First-principles data

Ca<sub>2</sub>MnHfO<sub>6</sub> in P2<sub>1</sub>/c, No. 14 | r2SCAN+U | mean atomic volume 11 Å³/atom
Na<sub>2</sub>CdCl<sub>4</sub> in Pbam, No. 55 | DFT-r2SCAN | mean atomic volume 24 Å³/atom
Bi<sub>2</sub>Sn<sub>3</sub>Te<sub>6</sub> in R-3m, No. 166 | r2SCAN+rVV10 | mean atomic volume 33 Å³/atom
AgAuF<sub>5</sub> in P-1, No. 2 | DFT-r2SCAN | mean atomic volume 15 Å³/atom